Calculated properties

- wurtzite ZnO (space group P63mc), Ag on Zn's site next to Na on Zn's site, charge 0, spin 1, about Cs symmetry, nucleus: Zn with 4 O at 1.95 to 2.01 Å, 3.25 Å from the atom with the most spin, mean of 2 alike: HSE06 hybrid DFT (remark: the isotropic part lacks core polarization) a_iso(⁶⁷Zn) -5.84 MHz, Zn-67 anisotropic HFCC A_dip (A∥ = A_iso + 2A_dip) -0.67 MHz